At the r²SCAN level, Ti₃Fe₂In (P4/mmm, no. 123) shows a Re(ε) at 633 nm of 1.9 and an optical dielectric constant (imaginary part, 633 nm) of 24.
According to r²SCAN, VCoRh2 (P4/mmm) has a density of 10.1 g/cc.
At the r²SCAN level, Ba₈IrPt₂Ag (P2/m, no. 10) shows a ρλ product along the least favorable axis of 85.2 ×10⁻¹⁶ Ω m².
At the r²SCAN level, MgTi₂CrIr₂Al₂ (P-4m2, no. 115) shows a 3d orbital population per Ti atom (occupied states) of 3.0, an occupied Ti 3d band center relative to the Fermi level of -2.57 eV, a 3d orbital population per Cr atom (occupied states) of 5.2, an occupied Cr 3d band center relative to the Fermi level of -2.23 eV, a 5d orbital population per Ir atom (occupied states) of 8.1 and an occupied Ir 5d band center relative to the Fermi level of -3.78 eV.
According to r2SCAN+rVV10, InBr₂Cl (C2, no. 5) has a 44 component of the elastic stiffness tensor in Voigt notation of 6.3 GPa, a 55 component of the elastic stiffness tensor in Voigt notation of 4.8 GPa, a 66 component of the elastic stiffness tensor in Voigt notation of 12.9 GPa, a 15 component of the elastic stiffness tensor in Voigt notation of 1.3 GPa, a 25 component of the elastic stiffness tensor in Voigt notation of -1.5 GPa and a 35 component of the elastic stiffness tensor in Voigt notation of -0.5 GPa.
At the r²SCAN level, RuSb (Pnma, no. 62) shows a mean atoms-in-molecules (AIM) basin volume for Ru of 17.6 Å3 and a mean atoms-in-molecules (AIM) basin volume for Sb of 19.4 Å3.
At the r2SCAN+rVV10 level, Ag₂GeF₈ (C2/m, no. 12) shows a total magnetic moment per atom of 0.00 μB/atom.
According to GW (G₀W₀@HSE06), VSbO₄ (I4₁md, no. 109) has a calculated bandgap of 2.14 eV.
At the r²SCAN level, Rh₃Ir₂Cu (P4/mmm, no. 123) shows a Fermi-level density of states g(E_F) in the presence of SOC of 1.02 per eV per atom and a SOC-corrected cohesive energy of 5.41 eV/atom.
At the r2SCAN+rVV10 level, KCdScCl₆ (P-31c, no. 163) shows a 3p orbital population per K atom (occupied states) of 6.0, a VBM-referenced center of mass of the occupied K 3p partial DOS of -10.93 eV, a 4d orbital population per Cd atom (occupied states) of 10, a VBM-referenced center of mass of the occupied Cd 4d partial DOS of -6.23 eV, a 3d orbital population per Sc atom (occupied states) of 1.5 and a 3p orbital population per Cl atom (occupied states) of 5.6.
At the r2SCAN+rVV10 level, C10H12Cl2CuN4O2 (P-1) shows a 2p orbital population per N atom (occupied states) of 3.4, a VBM-referenced center of mass of the occupied N 2p partial DOS of -5.16 eV, a 1s orbital population per H atom (occupied states) of 0.6, a VBM-referenced center of mass of the occupied H 1s partial DOS of -6.32 eV, a 3p orbital population per Cl atom (occupied states) of 5.6 and a VBM-referenced center of mass of the occupied Cl 3p partial DOS of -1.37 eV.
At the r²SCAN level, ordered VW₀.₅Mo₀.₅ (P4/mmm, no. 123) shows a formation enthalpy of -0.11 eV/atom.
At the r²SCAN level, Cu₅Zn₄ (I4/mmm, no. 139) shows a bulk modulus of 133 GPa.
According to r²SCAN, Ca2NbN3 (C2/c) has a bulk modulus of 124 GPa.
At the r²SCAN level, Sc₃MnAl₃Ge₂ (P-62m, no. 189) shows a largest spin magnetic moment in an atom-centered sphere of 2.88 μB.
At the r2SCAN+rVV10 level, C8H4N2O2 (P21/c) shows a 2p orbital population per N atom (occupied states) of 3.6 and a VBM-referenced center of mass of the occupied N 2p partial DOS of -3.94 eV.
At the r²SCAN level, CoRhGa₂ (P4/mmm, no. 123) (remark: metallic, and in good metals electrons carry most of the heat) shows a Pugh's ratio B/G of 2.33, a longitudinal wave speed c_L of 5.52 km/s, a transverse sound velocity of 2.88 km/s, a v_m of 3.23 km/s, a θ_Debye of 412 K and a minimum lattice thermal conductivity κ_min of 1.2 W/m-K.
At the r²SCAN level, YRuH₅ (Immm, no. 71) shows an effective electron mass in the a direction of 0.16 m₀, an electron effective mass m_e* along the b direction of 4.8 m₀ and an electron m* (∥ c) of 12 m₀.
According to r²SCAN, ScPt₂Ga (Cmcm, no. 63) has a reflectance at a wavelength of 450 nm of 46 %, a reflectance at a wavelength of 550 nm of 51 %, a reflectance at a wavelength of 633 nm of 52 % and a reflectance at a wavelength of 650 nm of 53 %.
At the r2SCAN+U level, MgMn₂Fe₂(PO₄)₄ (Pm, no. 6) shows a separation of the two highest valence bands in the VBM spin channel of 0.58 eV.
At the r²SCAN level, La₃Ge (Pnma, no. 62) shows an average net Bader charge per La atom of 0.66 e and an average net Bader charge per Ge atom of -1.98 e.
At the HSE level, Ba₃Pu₂O₅S₂ (I4/mmm, no. 139) shows a calculated direct gap E_g^dir of 3.15 eV.
At the r2SCAN+U shifted to the HSE06 gap level, Li₂Cr₃WO₈ (Cc, no. 9) shows a static refractive index n(0) of 2.29, a high-frequency dielectric constant of 5.22, a n(589 nm) of 2.41, a birefringence Δn at long wavelengths of 0.037, a Δn(589 nm) of 0.047 and a direct optical absorption onset E_onset at 1 μm⁻¹ of 1.72 eV.
According to r2SCAN+rVV10, BaTiSe₂S (P4/mmm, no. 123) has a mean atoms-in-molecules (AIM) basin volume for Ba of 26.5 Å3, a mean atoms-in-molecules (AIM) basin volume for Ti of 9.2 Å3, a mean atoms-in-molecules (AIM) basin volume for Se of 29.8 Å3 and a mean atoms-in-molecules (AIM) basin volume for S of 26.4 Å3.
According to r²SCAN, Sc5GaSi2 (I4/mcm) has an average net Bader charge per Sc atom of 1.36 e, an average net Bader charge per Ga atom of -2.55 e and an average net Bader charge per Si atom of -2.07 e.
According to r²SCAN, La₂MgAu₄Ge₃ (P-4m2, no. 115) has an Au–Ge nearest-neighbor distance of 2.51 Å, a Mg–Au nearest-neighbor distance of 2.67 Å and a La–Ge nearest-neighbor distance of 3.29 Å.
According to r²SCAN, BaIn₆Ge₂ (P4/mmm, no. 123) has a Ge quadrupolar coupling constant C_Q (absolute value) of 25.3 MHz and a position of the highest-frequency peak in the germanium NQR spectrum of 4.21 MHz.
According to r²SCAN, TaNi₆Zn (P4/mmm, no. 123) has a mean atoms-in-molecules (AIM) basin volume for Ta of 12.2 Å3, a mean atoms-in-molecules (AIM) basin volume for Ni of 11.5 Å3 and a mean atoms-in-molecules (AIM) basin volume for Zn of 10.6 Å3.
At the r²SCAN level, CaCo6Ga12 (R-3m) shows a largest spin magnetic moment in an atom-centered sphere of 0.72 μB.
At the r²SCAN level, CaMg₄Sn₃ (P4/mmm, no. 123) shows a Ca 3d partial density of states at the Fermi level per eV per Ca atom of 0.13, a Sn 5s partial density of states at the Fermi level per eV per Sn atom of 0.015 and a Sn 5p partial density of states at the Fermi level per eV per Sn atom of 0.26.
According to r2SCAN shifted to the HSE06 gap, TlCuCl2F (I4/mcm) has a calculated absorption edge offset above E_g of 0.49 eV, a direct optical absorption onset E_onset at 10 μm⁻¹ of 2.82 eV, a linear absorption coefficient (direct transitions, 589 nm) of 0.00 per μm and a maximum theoretical PV efficiency for a 0.5-micrometer-thick absorber (direct absorption only) of 8.2 %.
According to r²SCAN, AgZn(SO4)2 (C2/m) has a mean atoms-in-molecules (AIM) basin volume for Ag of 15.7 Å3, a mean atoms-in-molecules (AIM) basin volume for Zn of 8.6 Å3, a mean atoms-in-molecules (AIM) basin volume for S of 3.5 Å3 and a mean atoms-in-molecules (AIM) basin volume for O of 14.3 Å3.